With HSE06 on r2SCAN geometries, we obtain for a Zn atom (bonded to 5 O at 2.02 to 2.13 Å) in amorphous In-Zn-O with In:Zn = 1:3 (no defects, quench #5) (remark: such values missed their lab check; a learned potential made the glass; the sign means little, as η is near 1) a quadrupole coupling C_Q of ⁶⁷Zn of 5.1 MHz.
With rev-vdW-DF2, we obtain for the reaction CH3OH* → CH3O* + H* on Ru(10-15) precovered with 1.2 dmbd per nm² (1.69 nm² cell, dmbd: 2,3-dimethylbutadiene) a O-H distance in the transition state (breaking bond) of 1.32 Å, a magnitude of the transition state's imaginary frequency (rigid slab) of 1308 cm-1, a net Bader charge on the adsorbate in the transition state of -0.30 e and a zero-point correction to the forward barrier of -0.21 eV.
Calculations on a C dopant on an O site adjacent to a F dopant on an O site (CO–FO) in ferroelectric orthorhombic hafnium oxide (charge +2, spin 1/2, on the O site with 3 Hf at a mean 2.10 Å and the O site with 3 Hf at a mean 2.10 Å, about C1 symmetry, nucleus: O with 1 C at 1.43 Å and 2 Hf at 2.06 to 2.19 Å, 1.43 Å from the atom with the most spin) with DFT-HSE06 (remark: the electron may be partly the host's own) yield an isotropic ¹⁷O hyperfine coupling a of -17.1 MHz, an axial ¹⁷O hyperfine coupling b (A∥ = a + 2b) of -23.1 MHz, a quadrupole coupling eQVzz/h of ¹⁷O of -6.88 MHz, a field-gradient asymmetry η of 0.52, a net spin on the atom (in its Voronoi cell) of 0.131 electrons and a net s spin on the atom (in its PAW sphere) of 0.003 electrons.
With DFT-PBEsol, we obtain for the band of the bend of CH bonded to two C and Ir (mixed with the rock of CH2 bonded to two C; the 7th highest in wavenumber of 8 such; one mode per cell) at the reacting site after the step O-H* + Ir(EtCp)(cod) → O-Ir(cod)* + EtCpH (cod = 1,5-cyclooctadiene) on α-cristobalite SiO2(101) surface with 4.9 single silanol groups per nm² (cell area 1.6 nm²) (remark: not checked against measurements; another conformer than in r2SCAN+rVV10; the product may have lower forms; rough, from few k-points) an infrared intensity (per cell, summed over both in-plane directions) of 25 km/mol.
Calculations on an O atom (bonded to 2 In and 1 Ga; 2.69 Å from the defect) at an O vacancy holding two H (charge 0; as two H on metals; the missing O was bonded to 3 In and 1 Ga; nearest metals Ga at 1.8 Å, In at 2.3 Å, In at 2.4 Å, In at 2.5 Å and In at 3.6 Å) in a-In–Ga–Zn–O with cation ratio In:Ga:Zn = 10:1:1 with LAK on r2SCAN geometries (remark: such values missed their lab check; a learned potential made the glass; includes a lasting rearrangement of the glass) yield a quadrupole coupling C_Q of ¹⁷O of 3.44 MHz.
With r2SCAN on HSE06 geometries, we obtain for an Os dopant on a Ga site (OsGa) in hexagonal gallium nitride (charge 0, spin 1/2, about Cs symmetry, nucleus: N with 3 Ga at 1.93 to 1.96 Å and 1 Os at 1.98 Å, 1.98 Å from the atom with the most spin) a quadrupole coupling eQVzz/h of ¹⁴N of -0.77 MHz and a net spin on the atom (in its Voronoi cell) of 0.042 electrons.
Calculations on gaseous SbH2(NEt2) (name: (diethylamido)dihydridoantimony) with binary-encounter-Bethe (BEB) theory on G0W0 levels//ωB97X-D3(BJ) (remark: this method missed its lab check) yield a peak total electron-impact ionization cross section of 20.1 Å².
With rev-vdW-DF2, we obtain for SiH3Cl on Si-terminated CoSi2(111) pre-covered with 4.0 Cp nm⁻² (surface cell area 1.49 nm²) (remark: the layer has a lower arrangement that the search missed) a net Bader charge on the adsorbate of -0.03 e, a work function change on adsorption of 0.18 eV and a highest harmonic wavenumber of the adsorbate of 2215 cm-1.
With optB88-vdW on rev-vdW-DF2 geometries, we obtain for an ordered monolayer of the phosphonic acid C18H39O3P (R-PO(OH)2 → RPO3H* + H*, R = octadecyl, H* on a surface anion) on pristine AlN(10-10) (2.59 molecules/nm², 2 per cell) (remark: this kind of calculation missed its lab check; such changes were mostly too negative; protons moved, so the layer isn't quite the equation's product) a change in work function on coating (the step in the vacuum level, with no band bending) of 1.08 eV.
Calculations on the nearest metal to an H on metal at an O vacancy holding two H (charge +2) in amorphous In-Ga-Zn oxide (In:Ga:Zn = 3:2:1) with DFT-r2SCAN (remark: such values missed their lab check; a learned potential made the glass) yield a size of the quadrupole coupling C_Q of ⁷¹Ga (mean over 4 sites where that is Ga) of 22.0 MHz, a size of the quadrupole coupling C_Q of ⁷¹Ga (lowest of 4 sites where that is Ga) of 16.5 MHz, a size of the quadrupole coupling C_Q of ⁷¹Ga (highest of 4 sites where that is Ga) of 33.5 MHz and a scatter (1σ) of the size of the quadrupole coupling C_Q of ⁷¹Ga (over 4 sites where that is Ga) of 7.8 MHz.
Calculations on an Al dopant on a Hf site adjacent to a Ga dopant on a Hf site (AlHf–GaHf) in ordered Hf0.5Zr0.5O2 in Pc (polar orthorhombic phase, Hf and Zr in alternate (001) planes, charge -1, spin 1/2, about C1 symmetry, nucleus: Zr with 7 O at 2.02 to 2.31 Å, 2.22 Å from the atom with the most spin) with r2SCAN on HSE06 geometries (remark: this charge is never the stable one) yield a net spin on the atom (in its Voronoi cell) of -0.008 electrons.
Calculations on O vacancy with added F near the amorphous HfO2/amorphous Al2O3 interface (5.5 angstroms inside the HfO2 (amorphous) from interface 1) with DFT-HSE06 (remark: one site in one model; shallow levels aren't counted; includes a wider rearrangement of the stack) yield a stable charge across the gap of amorphous HfO2 of 1 e.
Calculations on a Zn atom (bonded to 4 O; 3.99 Å from the defect) at an O vacancy (charge 0; the missing O was bonded to 4 Zn; nearest metals Zn at 1.6 Å, Zn at 1.7 Å, Zn at 1.8 Å, Zn at 2.0 Å and Zn at 3.4 Å) in amorphous In-Zn oxide (In:Zn = 1:5) with DFT-r2SCAN (remark: such values missed their lab check; a learned potential made the glass) yield a quadrupole coupling C_Q of ⁶⁷Zn of -22.1 MHz and a field-gradient asymmetry η of 0.22.
Calculations on a vacancy of P next to interstitial H in zinc-blende GaP in F-43m (charge 0, atom: Ga with 3 P at 2.38 to 2.56 Å and 1 Ga at 2.81 Å, 2.0 Å from the defect) with r2SCAN ΔSCF (remark: such values missed their lab check, which had only other elements; one k-point can split like atoms by about 0.3 eV) yield a core-level Ga 2p binding-energy shift (relative to the perfect crystal) of -0.29 eV, an initial-state part of the Ga 2p shift (relative to the perfect crystal) of -0.17 eV and a final-state (screening) part of the Ga 2p shift (relative to the perfect crystal) of -0.12 eV.
With DFT-r2SCAN, we obtain for an O atom (bonded to 2 Ga and 1 Zn; 3.49 Å from the defect) at an O vacancy (charge +2; the missing O was bonded to 3 Ga; nearest metals Ga at 2.7 Å, Ga at 2.7 Å, Ga at 3.3 Å, Zn at 3.3 Å and Ga at 3.3 Å) in amorphous Ga-Zn-O with Ga:Zn = 2:1 (remark: not checked against measurements; a learned potential made the glass; without the cell's charged background, about 0.2 eV higher per unit of positive charge; with the core hole its sign may differ) an initial-state O 1s binding-energy shift (relative to its element's mean in the defect-free film) of -0.33 eV and an initial-state O 1s binding-energy shift (relative to the same atom without the defect) of -0.12 eV.
Calculations on the reaction Ni(iPr-dad)2* → Ni(iPr-dad)* + iPr-dad* on Ni(111) (iPr-dad: 1,4-diisopropyl-1,4-diazabutadiene) with rev-vdW-DF2 (remark: this method missed its lab check; the barrier may be far too high, as the path may not begin at the reactant's lowest pose; DFT didn't follow the whole path) yield an activation barrier from the adsorbed reactant of 1.77 eV and an energy of the transition state relative to the gas-phase reactant of -1.22 eV.
Calculations on an O atom (neighbours Zn at 1.99 Å (which has 4 O), In at 2.10 Å (6 O), In at 2.23 Å (6 O), In at 2.28 Å (5 O)) in amorphous In-Zn-O with In:Zn = 1:1 (defect-free, melt-quenched sample 5, broadened by 1 eV, energy scale aligned to the experimental peak of ZnO) with r2SCAN with half a core hole (remark: not checked against measurements; a learned potential made the glass) yield a peak cross-section of the O K-edge absorption (1st of 2 peaks) of 1.20 Mb and a peak cross-section of the O K-edge absorption (2nd of 2 peaks) of 0.94 Mb.
Calculations on substitutional N adjacent to substitutional Se (NSi–SeSi) in c-silicon (net magnetization 0 μB (q = +1), 1 μB (q = 0)) with DFT-HSE06 (remark: depends on the cell's size; such energies were too low in their lab check) yield a vertical emission energy if radiative (electron capture at charge +1) of 0.06 eV, a vertical photoionization energy (electron release from charge 0) of 0.09 eV, a vertical emission energy if radiative (hole capture at charge 0) of 1.05 eV and a vertical photoionization energy (hole release from charge +1) of 1.08 eV.
With DFT-r2SCAN, we obtain for an In atom (bonded to 4 O; 3.12 Å from the defect) at an O vacancy holding two H (charge +2; as one H on metal and a hydroxyl; the missing O was bonded to 1 In and 2 Ga; nearest metals Ga at 1.9 Å, In at 2.1 Å, Ga at 2.5 Å, In at 3.1 Å and Ga at 3.5 Å) in a-In–Ga–Zn–O with cation ratio In:Ga:Zn = 2:3:1 (remark: such values missed their lab check, which had only other elements; a learned potential made the glass) a quadrupole coupling C_Q of ¹¹⁵In of 196 MHz and a field-gradient asymmetry η of 0.73.
Calculations on HCHO adsorbed at Rh(111) with 2.5 nm⁻² of pre-adsorbed Me-amd (1.57 nm² cell, Me-amd: N,N'-dimethylacetamidinate) with optB88-vdW//rev-vdW-DF2 (remark: the same calculation in rev-vdW-DF2 missed its lab check on clean surfaces) yield an adsorption energy (negative if bound) of -1.23 eV.
With RPBE, we obtain for zinc at the Σ5 (210)[001] symmetric tilt grain boundary in bcc tungsten (0.90 nm² per solute atom) (remark: only its sign in r2SCAN was checked against measurements; the fracture surfaces are metastable) a Rice-Wang change in the work of separation per solute atom (negative if embrittling) (solute at its most stable site on either fracture surface) of -1.39 eV.
With rev-vdW-DF2, we obtain for gaseous Al3(C6H18PSi2)3H6 (C6H18PSi2 has SMILES C[Si](C)(C)[P-][Si](C)(C)C) (from the crystal with space group P63) a dipole moment of 0.81 D, a lowest harmonic wavenumber of 24 cm-1 and a mean Al-P bond length of 2.424 Å.
Calculations on an O atom (bonded to 3 In and 1 Ga; 3.40 Å from the defect) at interstitial H (charge +1; as a hydroxyl; nearest metals In at 2.7 Å, In at 2.7 Å, In at 2.8 Å, Ga at 3.1 Å and In at 3.5 Å) in amorphous In-Ga-O with In:Ga = 3:1 with DFT-r2SCAN (remark: not checked against measurements; a learned potential made the glass; without the cell's charged background, about 0.2 eV higher per unit of positive charge; with the core hole its sign may differ) yield an initial-state O 1s binding-energy shift (relative to its element's mean in the defect-free film) of 0.11 eV and an initial-state O 1s binding-energy shift (relative to the same atom without the defect) of 0.06 eV.
With r2SCAN-D4/SMD//B3LYP-D4, we obtain for aqueous-phase scission of the zirconium–oxygen bond in Zr(OH)3-OZr(OH)3 (a molecular model for ZrO2) by H3PO4 (without additional explicit water molecules, etchant 1 mol L⁻¹, route in which the metal binds the incoming group first) (remark: this method missed its lab check; the change with temperature is unreliable; the metal has fewer neighbors than in many solids, so may react far more easily than its film; the metal may hold too few waters; ωB97M-V's barriers on metals are below measured ones; forms with a further bridge, which can be much lower, were left out) a log10 of the Eyring rate per bond in s⁻¹ (80 °C, 1 mol/L of etchant) of 4.6 and a log10 of the Eyring rate per bond in s⁻¹ (160 °C, 1 mol/L of etchant) of 6.1.
Calculations on a C atom (in C14H17Ru; bonded to H, 2 C and Ru, and to Ir of the surface) of the adsorbed product of the step Ru(EtCp)2 → C14H17Ru* + H* (Ru(EtCp)2 dissociates at a C-H bond of an ethyl's CH3) on clean Ir(111) surface (coverage = 0.98/nm2) with r2SCAN ΔSCF on r2SCAN+rVV10 geometries (remark: not checked against measurements; the product may have lower forms) yield a core-level C 1s binding-energy shift (relative to C bonded to H, 2 C and Ru in gaseous Ru(EtCp)2, the lower in binding energy of 2 such, after adding the adsorbate-free surface's work function) of 0.29 eV, an initial-state part of the C 1s shift (relative to C bonded to H, 2 C and Ru in gaseous Ru(EtCp)2, the lower in binding energy of 2 such, after adding the adsorbate-free surface's work function) of 2.36 eV and a final-state (screening) part of the C 1s shift (relative to C bonded to H, 2 C and Ru in gaseous Ru(EtCp)2, the lower in binding energy of 2 such, after adding the adsorbate-free surface's work function) of -2.07 eV.
Calculations on a free-standing 1.17 nm thick (01-11) film of Ta2N in P-3m1 (15 atomic layers, both faces Ta-terminated and cut 0.18 Å above the next N layer, 300 K, current along [2-1-10]) with DFT-r2SCAN (remark: not checked against measurements) yield a ballistic conductance per width (Fermi level shifted by -0.2 eV) of 7.01 G₀/nm, a ballistic conductance per width (Fermi level shifted by -0.1 eV) of 8.19 G₀/nm, a ballistic conductance per width (Fermi level shifted by +0.1 eV) of 10.4 G₀/nm and a ballistic conductance per width (Fermi level shifted by +0.2 eV) of 10.8 G₀/nm.
Calculations on an S atom (in SH; bonded to H, and to Si of the surface) of reacted H2S (split into SH (on Si) and H (on C)) on bare 4H-polytype SiC(11-20) (coverage = 0.93/nm2) with r2SCAN ΔSCF on r2SCAN+rVV10 geometries (remark: its lab check passed, but had no case like this; other products may be lower) yield a core-level S 2p3/2 binding energy (from the vacuum level of the adsorbate-free surface, calibrated to one measured line) of 167.12 eV.
Calculations on the reaction Al(C2H5)2(Cp)* → Al(C2H5)2* + (Cp)* on Al-terminated RuAl(100) with rev-vdW-DF2 (remark: this method missed its lab check; an adsorbate's ring lies on the surface, and has nearly left its metal) yield an activation barrier from the adsorbed reactant of 0.43 eV.
Calculations on the gas-phase proton-transfer reaction Rh(CH2CHCH2)3 + CH3CH2OH → Rh(CH2CHCH2)2(CH3CH2O) + CH3CHCH2 with transition-state theory with Eckart tunneling on ωB97M-V//ωB97X-D3(BJ) (remark: this method missed its lab check on rates) yield a log10 of the reaction probability per collision (100 °C, high-pressure limit) of -13.8, a log10 of the reaction probability per collision (200 °C, high-pressure limit) of -12.2, a log10 of the reaction probability per collision (300 °C, high-pressure limit) of -11.2 and a log10 of the reaction probability per collision (400 °C, high-pressure limit) of -10.4.
With ωB97M-V//ωB97X-D3(BJ), we obtain for the gas-phase dissociation GaCl2(hmds)⁻ → GaCl2⁻ + hmds (hmds: bis(trimethylsilyl)amido) (remark: not checked against measurements) a dissociation energy at 0 K of 2.27 eV.
Calculations on a Mo dopant on an Al site (MoAl) in sapphire (alumina) (charge +2, spin 1/2, about C1 symmetry, nucleus: Al with 6 O at 1.83 to 2.00 Å, 3.58 Å from the atom with the most spin) with r2SCAN on HSE06 geometries yield a quadrupole coupling eQVzz/h of ²⁷Al of 3.05 MHz and a net spin on the atom (in its Voronoi cell) of 0.006 electrons.
Calculations on a Ti dopant on a Ga site adjacent to a missing Ga atom (TiGa–VGa) in monoclinic gallium oxide (charge +1, spin 1/2, on the Ga site with 4 O at a mean 1.84 Å and the Ga site with 4 O at a mean 1.84 Å, about C2 symmetry, nucleus: O with 4 Ga at 1.88 to 2.10 Å, 2.79 Å from the atom with the most spin, mean of 2 alike) with PBEsol on HSE06 geometries (remark: the ground state is unsure; may be spin-contaminated) yield an isotropic ¹⁷O hyperfine coupling a of -0.89 MHz, an axial ¹⁷O hyperfine coupling b (A∥ = a + 2b) of -6.92 MHz, a quadrupole coupling eQVzz/h of ¹⁷O of -2.15 MHz and a net spin on the atom (in its Voronoi cell) of 0.040 electrons.